With r²SCAN + Boltzmann transport, we obtain for fcc Rh(100) with a thin melt-quenched Ti overlayer (layer atom density 26 per nm², sample mean (N = 2), simulation cell area 116 Å²) (remark: this method missed its lab check; a learned potential made the layer; so thin a layer can crystallize, which makes the result depend on the cell; the samples are probably one ordered structure) a drift-momentum loss fraction 1 − p on electron scattering (specular = 0) of 0.682 and a one surface's contribution to (ρ − ρ0)d in a thick film of 4.54 μΩ cm nm.